Zr-In-Sn compound Zr<sub>5</sub>In<sub>12</sub>Sn<sub>3</sub> (#87), (121) facet; r2SCAN; surface energy: 0.98 J/m2
Y<sub>17</sub>Fe<sub>6</sub>SbO<sub>36</sub> (#1), (010) facet; r2SCAN; surface energy: 0.96 J/m2